DFT results

Calculations on SiGa [Fm3̄m] with DFT (LDA) yield an average volume per atom of 16.7 A^3/atom.